With transition-state theory on r2SCAN+rVV10, we obtain for the reaction CHO2* + H* → HCOOH at a full inhibitor layer of HCOOH (bound by HCOOH + OH* → CHO2* + H2O; 4.5 per nm²) on amorphous Al2O3 with 7.2 OH per 100 Å² of surface (1.11 nm² supercell) (remark: this method missed its lab check on layers' densities and losses; one patch of a glass that a learned potential made; other bonds change too; the slab has a lower form) a forward activation energy from the Arrhenius equation at 250 °C of 1.07 eV, a log10 of the forward pre-exponential factor (in s⁻¹) at 250 °C of 13.5, a log10 of the forward reaction rate constant in s⁻¹, T = 250 °C of 3.1, a log10 of the backward rate constant (s⁻¹) at 250 °C of 12.1, an Arrhenius desorption energy E_des of the gaseous product, T = 250 °C of 0.41 eV and a log10 of the product desorption prefactor in s⁻¹ (250 °C) of 16.5. With transition-state theory on optB88-vdW//r2SCAN+rVV10, we obtain for the reaction C5H7O2* + H* → Hacac at a full inhibitor layer of acetylacetone (enol) (bound by Hacac + OH* → C5H7O2* + H2O; 3.3 per nm²) on amorphous HfO2 with 6.7 OH per nm² (1.19 nm² cell) (remark: r2SCAN+rVV10 missed its lab check on layers' densities and losses; one patch of a glass that a learned potential made) a forward activation energy from the Arrhenius equation at 250 °C of 1.39 eV, a log10 of the forward reaction rate constant in s⁻¹, T = 250 °C of 0.1, a log10 of the backward rate constant (s⁻¹) at 250 °C of 7.9, an Arrhenius desorption energy E_des of the gaseous product, T = 250 °C of 1.57 eV and a decadic logarithm of the rate constant for release of the gaseous product from the surface in s⁻¹ at 250 °C of 3.2.